Simulation summary

Crystal  Symmetry  Case  Functional  Remark  Classical capture barrier from the configuration-coordinate curves (electron capture at charge 0) [eV]  Marcus capture barrier (electron capture at charge 0) [eV]  Marcus capture barrier (hole capture at charge -1) [eV]
alpha-quartz SiO₂  #154  interstitial Ag, total spin moment of 1 μB in the 0 charge state and 0 μB in the -1 charge state, with a metastable structure in the 0 charge state  r²SCAN  one charge is never the lowest (negative U); such barriers missed their lab check, and real ones can be far lower  1.29  1.43  0.96